{"formula": "TaPt2Ni", "sg": "Pmmn, orthorhombic", "xc": "GGA-PBEsol", "density of states within about 0.2 eV of the Fermi energy [states/eV per atom]": 0.513, "shear modulus (VRH average) [GPa]": 105.2, "modulus of elasticity (Hill average) [GPa]": 280.3, "νH": 0.332, "polycrystalline longitudinal elastic wave velocity vl [km/s]": 4.781, "isotropic aggregate VS [km/s]": 2.397}
{"formula": "Co4AgAl5", "sg": "P4/mmm, tetragonal", "xc": "LAK", "remark": "doubtful", "density of states within about 0.2 eV of the Fermi energy [states/eV per atom]": 0.430}
{"formula": "Ti2Co3Ga", "sg": "R-3m", "xc": "r²SCAN", "density of states within about 0.2 eV of the Fermi energy [states/eV per atom]": 0.895}
{"formula": "In3Ga2PSb4", "sg": "Imm2, orthorhombic", "xc": "TM", "density of states within about 0.2 eV of the Fermi energy [states/eV per atom]": 0.027}
{"formula": "1T-palladium diselenide", "case": "+2% uniaxial strain along [1-100], other dimensions held", "xc": "WC", "density of states within about 0.2 eV of the Fermi energy [states/eV per atom]": 0.421, "mean Fermi velocity ⟨vF⟩ [10⁵ m/s]": 5.659, "energy difference ΔE with respect to the unstrained lattice [meV/atom]": 3.533, "uniaxial stress (+ tensile, − compressive) [GPa]": 2.680}
{"formula": "Mn3Co3Ni", "sg": "I4mm, tetragonal", "xc": "GGA-PBEsol", "remark": "not the ground state", "density of states within about 0.2 eV of the Fermi energy [states/eV per atom]": 1.397, "spin polarization near the Fermi level [%]": 4.38, "maximum spin magnetic moment on a single atom [Bohr magnetons]": 0.533}
{"formula": "Pd5In", "sg": "Cmmm, orthorhombic", "xc": "optPBE-vdW", "density of states within about 0.2 eV of the Fermi energy [states/eV per atom]": 0.905}
{"formula": "GeSiC", "sg": "Ima2", "xc": "SOGGA11", "density of states within about 0.2 eV of the Fermi energy [states/eV per atom]": 0.401}
{"formula": "Mo3Co2NiSi3", "sg": "P3m1", "case": "+1% uniaxial strain along [1-100]", "xc": "HISS", "density of states within about 0.2 eV of the Fermi energy [states/eV per atom]": 0.441, "energy difference ΔE with respect to the unstrained lattice [meV/atom]": 0.726, "uniaxial stress (+ tensile, − compressive) [GPa]": 1.634}
{"formula": "Pd5PbSb", "sg": "P4/mmm, tetragonal", "xc": "WC", "density of states within about 0.2 eV of the Fermi energy [states/eV per atom]": 0.453}
{"formula": "Ta2W3N5", "sg": "Amm2, orthorhombic", "case": "at 5 GPa", "xc": "GGA-PBEsol", "density of states within about 0.2 eV of the Fermi energy [states/eV per atom]": 0.371}
{"formula": "PdIn3Bi3", "sg": "I4mm, tetragonal", "xc": "SCAN", "remark": "doubtful", "density of states within about 0.2 eV of the Fermi energy [states/eV per atom]": 0.445}
{"formula": "body-centered cubic tungsten", "xc": "HSE", "density of states within about 0.2 eV of the Fermi energy [states/eV per atom]": 0.302, "mean Fermi velocity ⟨vF⟩ [10⁵ m/s]": 10.07, "total energy with respect to the Pm-3n structure [meV/atom]": -143.6}
{"formula": "SrCa4Ag5", "sg": "P4/mmm", "case": "-1% biaxial strain in the (001) plane", "xc": "r²SCAN", "density of states within about 0.2 eV of the Fermi energy [states/eV per atom]": 0.685, "energy difference ΔE with respect to the unstrained lattice [meV/atom]": 1.272, "mean in-plane stress σ∥ (positive = tensile) [GPa]": -0.766}
{"formula": "SrAuCu4", "sg": "P-6m2", "xc": "vdW-DF-cx", "density of states within about 0.2 eV of the Fermi energy [states/eV per atom]": 0.434}
{"formula": "Ta5W2", "sg": "R-3m, rhombohedral", "xc": "rev-vdW-DF2", "density of states within about 0.2 eV of the Fermi energy [states/eV per atom]": 0.972}